compound & space group & case & functional & remark & electron affinity (EA) [eV] \\
\hline
Pb5S4Se & C2/m & (010) surface, 4.3 Å film & DFT (PBE) & - & 3.11 \\
Ge$_2$SiC & P3m1 & (11$\bar{2}$0)-oriented surface, film thickness 8.8 Å & DFT (PBEsol) & - & 4.46 \\
NaBiS$_2$ & Fdd2 & (010)-oriented surface, film thickness 8.8 Å & DFT (PBE) & - & 3.77 \\
SnGeTe2 & Cm & (010) surface, 4.3 Å film & DFT (PBE) & - & 3.94 \\
Li$_2$GeO$_3$ & Cmc2$_1$ & (100)-oriented surface, film thickness 14.4 Å & DFT (PBE) & - & 2.35 \\
In2AlP3 & Cc & (010) surface, 3.5 Å film & DFT (PBEsol) & - & 3.40 \\
Al3P2As & Imm2 & (100) surface, 5.8 Å film & HSE06@PBE & - & 4.94 \\
2H-WSSe & P63mc & sheet, 3 layers & vdW-DF-cx & doubtful & 3.46 \\
Al$_5$GaSe$_4$S$_2$ & - & two-dimensional crystal & DFT (PBE) & doubtful & 4.02 \\
chalcopyrite LiInTe$_2$ & - & (110)-oriented surface, film thickness 9.2 Å & DFT (r2SCAN) & - & 3.83 \\
cristobalite-like GeSe2 & I-42d & (110) surface, 8.2 Å film & DFT (PBEsol) & - & 4.58 \\
GaBi$_2$SbTe$_6$ & - & two-dimensional crystal & PW91 & - & 4.90 \\